Calculated properties

[r2SCAN+rVV10] single antimony adatom supported on monolayer PtS2 in the 1T phase (remark: not checked against measurements; functionals disagree on its spin): ΔE_ads from the free atom (negative = exothermic) = -0.639 eV
[RPBE] isolated Co adatom on a pseudomorphic Zn monolayer on Cu(100) (remark: the same calculation in r2SCAN+rVV10 missed its lab check on metal adatoms; a lower site may have been missed; the adatom is metastable, as it's lower once it enters or rearranges the surface; the adatom is partly embedded, or the surface buckles under it; the added element's arrangement is assumed): ΔE_ads from the free atom (negative = exothermic) = -2.937 eV
[PBEsol] single adatom of Co on Al(111) with one quarter of its top-layer sites taken by Si (remark: the same calculation in r2SCAN+rVV10 missed its lab check on metal adatoms; the adatom is metastable, as it's lower once it enters or rearranges the surface; it's partly embedded in the top layer; the added element's arrangement is assumed): ΔE_ads from the free atom (negative = exothermic) = -5.569 eV
[PBEsol] single nickel atom on the (211) face of molybdenum (remark: the same calculation in r2SCAN+rVV10 missed its lab check on metal adatoms): ΔE_ads from the free atom (negative = exothermic) = -5.606 eV
[r2SCAN+rVV10] a single Co adatom on Ta(110) with Ti in a quarter of its top layer (remark: this method missed its lab check on metal adatoms; functionals disagree on its spin; the slab's magnetism may be an artefact; the added element's arrangement is assumed): ΔE_ads from the free atom (negative = exothermic) = -4.632 eV
[PBEsol] a single Na adatom on bare Ge(100), with buckled dimers (p(2×2)) (remark: the same calculation in r2SCAN+rVV10 missed its lab check on metal adatoms; it lies within the top layers, so is no ordinary adatom): ΔE_ads from the free atom (negative = exothermic) = -2.069 eV
[rev-vdW-DF2] In monomer on bare RuAl(110) (remark: the same calculation in r2SCAN+rVV10 missed its lab check on metal adatoms): ΔE_ads from the free atom (negative = exothermic) = -3.285 eV
[r2SCAN+rVV10] single W adatom on bare CoSi2(111), ending in a Si-Co-Si trilayer (remark: this method missed its lab check on metal adatoms): ΔE_ads from the free atom (negative = exothermic) = -7.735 eV
[RPBE] a single Ge adatom on Ag(111) (remark: not checked against measurements): ΔE_ads from the free atom (negative = exothermic) = -2.376 eV
[r2SCAN+rVV10] Al monomer on monolayer WS2 (remark: this method missed its lab check on metal adatoms): ΔE_ads from the free atom (negative = exothermic) = -1.095 eV
[PBEsol] single Au adatom on monolayer h-BN under 3% of biaxial tension (remark: the same calculation in r2SCAN+rVV10 missed its lab check on metal adatoms): ΔE_ads from the free atom (negative = exothermic) = -0.484 eV
[RPBE] single indium atom on the (100) face of nickel (remark: the same calculation in r2SCAN+rVV10 missed its lab check on metal adatoms): ΔE_ads from the free atom (negative = exothermic) = -2.835 eV
[RPBE] a single Cr adatom on Rh(110) (remark: the same calculation in r2SCAN+rVV10 missed its lab check on metal adatoms): ΔE_ads from the free atom (negative = exothermic) = -3.268 eV
[r2SCAN+rVV10] single zinc atom on the (100) face of iridium (remark: this method missed its lab check on metal adatoms): ΔE_ads from the free atom (negative = exothermic) = -3.093 eV
[rev-vdW-DF2] Fe/m-HfO2(-111) (single adatom, clean surface) (remark: the same calculation in r2SCAN+rVV10 missed its lab check on metal adatoms; the adatom is metastable, as it's lower once it enters or rearranges the surface; functionals disagree on its spin): ΔE_ads from the free atom (negative = exothermic) = -1.950 eV
[r2SCAN+rVV10] Ag/m-ZrO2(-111) (single adatom, clean surface) (remark: this method missed its lab check on metal adatoms): ΔE_ads from the free atom (negative = exothermic) = -0.936 eV
[RPBE] a single Cl adatom on Hf(0001) (remark: not checked against measurements; the program warned about an electronic state; the slab's magnetism may be an artefact): ΔE_ads from the free atom (negative = exothermic) = -4.612 eV
[r2SCAN+rVV10] P monomer on bare InAs(110) (remark: not checked against measurements; the adatom is metastable, as it's lower once it enters or rearranges the surface): ΔE_ads from the free atom (negative = exothermic) = -2.208 eV
[HSE06+D3(BJ)//r2SCAN+rVV10] single fluorine adatom supported on monolayer PtSe2 in the 1T phase (remark: not checked against measurements): ΔE_ads from the free atom (negative = exothermic) = -1.816 eV
[RPBE] single zirconium atom on the (0001) face of titanium (remark: the same calculation in r2SCAN+rVV10 missed its lab check on metal adatoms): ΔE_ads from the free atom (negative = exothermic) = -4.985 eV
[RPBE] isolated V atom adsorbed on the bare Ta termination of θ-TaN(0001) (remark: the same calculation in r2SCAN+rVV10 missed its lab check on metal adatoms): ΔE_ads from the free atom (negative = exothermic) = -4.442 eV
[rev-vdW-DF2] single nickel adatom supported on monolayer HfSe2 in the 1T phase (remark: the same calculation in r2SCAN+rVV10 missed its lab check on metal adatoms; the program warned about an electronic state): ΔE_ads from the free atom (negative = exothermic) = -4.248 eV
[PBEsol] a single S adatom on monolayer 1T-SnS2 (remark: not checked against measurements): ΔE_ads from the free atom (negative = exothermic) = -2.506 eV
[rev-vdW-DF2] single Cr adatom on clean NiSi(010) (Pnma setting with b as the shortest axis) (remark: the same calculation in r2SCAN+rVV10 missed its lab check on metal adatoms; the adatom is metastable, as it's lower once it enters or rearranges the surface; the thin slab distorts; the surface is metastable, as it has a lower form): ΔE_ads from the free atom (negative = exothermic) = -3.819 eV